Simulation summary

monoclinic Pt2Ru2GeSi3 (No. 6); DFT-PBE (remark: doubtful); density of states within about 0.2 eV of the Fermi energy: 0.114 states/eV per atom
rhombohedral InNbS4 (No. 166), at 5 GPa; LAK (remark: doubtful); density of states within about 0.2 eV of the Fermi energy: 0.438 states/eV per atom
rhombohedral BiSbTe3 (No. 160), at 8 GPa; DFT (LDA) (remark: doubtful: it relaxed to a cell whose proportions differ from the given one's by over 8%); density of states within about 0.2 eV of the Fermi energy: 0.365 states/eV per atom
fcc copper; rev-vdW-DF2; density of states within about 0.2 eV of the Fermi energy: 0.297 states/eV per atom; average band velocity magnitude at EF: 11.01 10⁵ m/s
monoclinic PtNi3Ge2Si2 (No. 6), at 3 GPa; DFT (LDA); density of states within about 0.2 eV of the Fermi energy: 0.295 states/eV per atom
rhombohedral RuNi (No. 166), +0.8% biaxial strain in the (0001) plane; PW91; density of states within about 0.2 eV of the Fermi energy: 1.447 states/eV per atom; average band velocity magnitude at EF: 3.502 10⁵ m/s; strain energy per atom: 2.768 meV/atom; average in-plane stress (σxx + σyy)/2 (tensile > 0): 4.181 GPa
trigonal Ga2NP (No. 156), +1% biaxial strain in the (0001) plane; SCAN; density of states within about 0.2 eV of the Fermi energy: 0.067 states/eV per atom
trigonal zirconium ditelluride (No. 164); DFT-PBE; density of states within about 0.2 eV of the Fermi energy: 0.339 states/eV per atom
monoclinic HfVTe4 (No. 10); rev-vdW-DF2; density of states within about 0.2 eV of the Fermi energy: 0.548 states/eV per atom; DOS spin polarization near EF: 62.66 %; max. atomic spin moment ms: 1.439 μB
rhombohedral W2Si3C5 (No. 160), +2% uniaxial strain along [0001], other dimensions held; DFT-PBEsol; density of states within about 0.2 eV of the Fermi energy: 0.271 states/eV per atom; strain energy per atom: 6.878 meV/atom; stress along the uniaxial loading direction (positive for tension): 9.670 GPa
NiAs-type MoN (P63/mmc); DFT-PBE; density of states within about 0.2 eV of the Fermi energy: 0.808 states/eV per atom
tetragonal cupric oxide (No. 131), +1.2% biaxial strain in the (001) plane; WC; density of states within about 0.2 eV of the Fermi energy: 0.529 states/eV per atom; average band velocity magnitude at EF: 3.136 10⁵ m/s; strain energy per atom: 1.685 meV/atom; average in-plane stress (σxx + σyy)/2 (tensile > 0): 2.204 GPa